Calculated properties

Q: What does GGA-PBEsol give for InGaAl2P4 (indium gallium aluminum phosphide) (R3m, no. 160) (-1.5% uniaxial strain along [0001]) (remark: doubtful)?
A: The mean electron effective mass is 0.16 electron masses.

Task: estimate the WC result for SiGe (R3m, no. 160).
Answer: mean electron effective mass 0.25 electron masses

Task: estimate the WC result for SnPtS4 (tin platinum sulfide) (P3m1, no. 156).
Answer: mean electron effective mass 0.54 electron masses

Task: estimate the mBJ result for matlockite-type BaFI (P4/nmm, no. 129) (+0.8% uniaxial strain along [100]).
Answer: mean electron effective mass 0.53 electron masses

Q: What does PW91 give for Zr3SnO8 (zirconium tin oxide) (R-3, no. 148)?
A: The mean electron effective mass is 0.85 electron masses.

Q: What does r²SCAN give for HfZr3O8 (hafnium zirconium oxide) (Amm2, no. 38)?
A: The mean electron effective mass is 0.87 electron masses.

Task: estimate the GGA-PBEsol result for CdIn2GeO6 (R3, no. 146).
Answer: mean electron effective mass 0.16 electron masses

Task: estimate the GGA-PBEsol result for B2AlP2Sb (P3m1).
Answer: mean electron effective mass 0.36 electron masses

Task: estimate the GGA-PBEsol result for Sn4S5Se3 (Cm, no. 8) (-3% biaxial strain in the (001) plane, other dimensions held).
Answer: mean electron effective mass 0.34 electron masses

Task: estimate the GGA-PBEsol result for Al6AsSb5 (Cm, no. 8).
Answer: mean electron effective mass 0.13 electron masses

Task: estimate the PBE+D3(BJ) result for W4S7Se (P3m1, no. 156) (-1% biaxial strain in the (0001) plane).
Answer: mean electron effective mass 0.51 electron masses

Q: What does r²SCAN give for Pb3GeS4 (P4/mmm, no. 123)?
A: The mean electron effective mass is 0.16 electron masses.

Task: estimate the GGA-PBEsol result for a freestanding sheet of MoSeTe (+1.5% uniaxial strain in its plane, at right angles to a shortest lattice vector, other dimensions held).
Answer: mean electron effective mass 0.57 electron masses

Q: What does GGA-PBEsol give for NaInO2 (sodium indium oxide) (R-3m, no. 166) (+2.4% biaxial strain in the (0001) plane, other dimensions held)?
A: The mean electron effective mass is 0.26 electron masses.

Q: What does DFT-LDA give for a sheet of ZrPI (+1% biaxial strain in its plane)?
A: The mean electron effective mass is 0.57 electron masses.

Q: What does mBJ give for Pb2HfSnO6 (lead hafnium tin oxide) (P4/mmm, no. 123)?
A: The mean electron effective mass is 0.35 electron masses.